Calculated properties

r²SCAN gives monoclinic Ca3BaSi2O8 (P21/m) a net spin moment of 0.00 μ_B/atom. r²SCAN predicts that trigonal LaC9 (P-3m1) has a net spin moment of 0.00 μ_B/atom. r2SCAN+rVV10 gives monoclinic Ga4CdSb4Te (Cm) a net spin moment of 0.00 μ_B/atom. r2SCAN+rVV10 predicts that TcCl4 (Cmce) has a net spin moment of 0.00 μ_B/atom. PBE predicts that Pt2MnGa (I4/mmm) has a net spin moment of 1.04 μ_B/atom. r2SCAN+D4 gives WXeOF6 (P1) a net spin moment of 0.00 μ_B/atom. r²SCAN gives cubic Pd6GdK (Fm-3m) (remark: the magnetic order is undecided) a net spin moment of 0.00 μ_B/atom. r2SCAN+rVV10 gives monoclinic NaOH·H2O (P2) a net spin moment of 0.00 μ_B/atom. LDA gives alpha-GeTe (R3m) a net spin moment of 0.00 μ_B/atom. r²SCAN predicts that rhombohedral OsCrPb2O6 (R-3) has a net spin moment of 0.00 μ_B/atom. r2SCAN+D4 predicts that Ag3SO4 (P-3) has a net spin moment of 0.00 μ_B/atom. PBE gives rhombohedral CdY2Ag2Te5 (R3m) a net spin moment of 0.00 μ_B/atom. r²SCAN predicts that NaMgBe3F9 (R3) has a net spin moment of 0.00 μ_B/atom. r²SCAN gives rhombohedral calcium manganese oxide (CaMnO3) (R-3c) a net spin moment of 0.00 μ_B/atom. r²SCAN gives TlYSn2S4 (R3m) a net spin moment of 0.00 μ_B/atom. r2SCANh gives Ga3AlO6 (Cm) a net spin moment of 0.00 μ_B/atom. r²SCAN predicts that orthorhombic PdMgK2F6 (Pmma) has a net spin moment of 0.00 μ_B/atom. PBEsol predicts that cubic AuMg3 (Pm-3m) has a net spin moment of 0.00 μ_B/atom. r²SCAN predicts that tetragonal Pd2NiLi (P4mm) (remark: the magnetic order is undecided) has a net spin moment of 0.24 μ_B/atom. PBE predicts that orthorhombic AuHo (Cmcm) (remark: 4f moments left out) has a net spin moment of 0.00 μ_B/atom. r2SCAN+rVV10 gives trigonal Eu2SBr2 (P-3m1) (remark: the magnetic order is undecided) a net spin moment of 2.80 μ_B/atom. r2SCAN+U predicts that cubic AlFeAc2O6 (Fm-3m) has a net spin moment of 0.00 μ_B/atom. r²SCAN predicts that tetragonal FeMo2Si2 (P4/mbm) has a net spin moment of 0.00 μ_B/atom. r2SCAN+rVV10 gives β-hafnium nitride bromide a net spin moment of 0.00 μ_B/atom. r²SCAN gives Mn4Si (Cmcm) a net spin moment of 0.00 μ_B/atom. r2SCAN+rVV10 gives orthorhombic InScCa2S4 (Cmmm) a net spin moment of 0.00 μ_B/atom. PBE predicts that DyIr2Sb (P63/mmc) (remark: 4f moments left out) has a net spin moment of 0.00 μ_B/atom. r2SCAN+rVV10 gives cubic thallium monofluoride (TlF) (P213) a net spin moment of 0.00 μ_B/atom. r²SCAN predicts that hexagonal GaAuTb (P63/mmc) (remark: 4f moments left out) has a net spin moment of 0.00 μ_B/atom. r²SCAN predicts that CaFe2B6 (Immm) has a net spin moment of 0.00 μ_B/atom. PBE predicts that orthorhombic NiScSi3 (Cmmm) has a net spin moment of 0.00 μ_B/atom. r2SCAN+U gives tetragonal FeSmSrO4 (I4mm) (remark: 4f moments left out) a net spin moment of 0.00 μ_B/atom.